Simulation summary

glassy SnO2, reaction Sn-O + CH3OH → Sn-OCH3 + H-O of one molecule with one Sn-O bond, for cleavage of one 1.93 Å bond selected for a low transition-state energy, where the attacked Sn has 5 O neighbors and the departing O has 2 Sn neighbors, with an Sn–O–Sn angle of 141° by r2SCAN+rVV10 (remark: this method missed its lab check on reaction energies; a learned potential made the glass; other bonds change too; the search is unsure in glasses with a metal; the attacked bond doesn't fully break) -> G(products) − G(reactants) at 25 °C with each gas at 1 bar 1.37 eV, G(products) − G(reactants) at 400 °C with each gas at 1 bar 2.19 eV, G(products) − G(reactants) at 900 °C with each gas at 1 bar 3.25 eV
amorphous Si28B6P4O75 (BPSG, 3 B : 2 P : 14 Si), reaction P-O + HCl → P-Cl + H-O of one molecule with one P-O bond, at a representative 1.57 Å P–O bond, attacked P coordinated by 4 O, leaving O by 1 P and 1 Si, P–O–Si angle 123° by r2SCAN+rVV10 (remark: this method missed its lab check on reaction energies; the glass is a bond-switching model) -> G(products) − G(reactants) at 25 °C with each gas at 1 bar 1.23 eV, G(products) − G(reactants) at 400 °C with each gas at 1 bar 1.79 eV, G(products) − G(reactants) at 900 °C with each gas at 1 bar 2.51 eV
amorphous GeSe, reaction Ge-Se + HCl → Ge-Cl + H-Se of one molecule with one Ge-Se bond, at one 2.48 Å bond picked for a low product, with the attacked Ge bonded to 2 Se and 2 Ge, and the leaving Se to 2 Ge at an angle of 86° to the bond by r2SCAN+rVV10 (remark: this method missed its lab check on reaction energies; a learned potential made the glass; other bonds change too; the molecule splits at another bond first) -> G(products) − G(reactants) at 25 °C with each gas at 1 bar 0.34 eV, G(products) − G(reactants) at 400 °C with each gas at 1 bar 0.90 eV, G(products) − G(reactants) at 900 °C with each gas at 1 bar 1.61 eV
glassy TiSi2O6, reaction Si-O + NH3 → Si-NH2 + H-O of one molecule with one Si-O bond, for one representative 1.63 Å Si–O bond, attacked Si coordinated by 4 O, leaving O by 2 Si, Si–O–Si angle 126° by r2SCAN+rVV10 (remark: this method missed its lab check on reaction energies; a learned potential made the glass; other bonds change too; the search is unsure in glasses with a metal; counted from a lower form of the glass) -> G(products) − G(reactants) at 25 °C with each gas at 1 bar 1.22 eV, G(products) − G(reactants) at 400 °C with each gas at 1 bar 1.83 eV, G(products) − G(reactants) at 900 °C with each gas at 1 bar 2.59 eV